Simulation summary

PBE run on MnNiF4 (Cmmm) (remark: not the ground state) finished: maximum spin magnetic moment on a single atom = 4.420 μ_B
PBEsol run on silver iron fluoride (AgFeF4) (Cmmm), -1.5% uniaxial deformation along [100] finished: maximum spin magnetic moment on a single atom = 3.956 μ_B, energy difference ΔE with respect to the unstrained lattice = 1.190 meV atom⁻¹, σ (uniaxial, tension positive) = -1.647 GPa
PBE+U run on barium molybdenum manganese oxide (Ba3Mo2MnO9) (P6_3/mmc) finished: maximum spin magnetic moment on a single atom = 4.590 μ_B
r²SCAN run on chromium iron bromide (CrFeBr6), 2D sheet finished: maximum spin magnetic moment on a single atom = 3.889 μ_B
r²SCAN run on titanium chromium nickel oxide (Ti2CrNiO6) (R3) finished: maximum spin magnetic moment on a single atom = 3.190 μ_B
PBE+U run on strontium nickel lead oxide (SrNi2PbO6) (Amm2) finished: maximum spin magnetic moment on a single atom = 1.440 μ_B
PBE run on manganese nickel chloride (MnNi2Cl6), 2D sheet finished: maximum spin magnetic moment on a single atom = 4.478 μ_B
PBEsol run on potassium manganese oxide (K6MnO4) (P6_3mc), FM spin arrangement finished: maximum spin magnetic moment on a single atom = 3.575 μ_B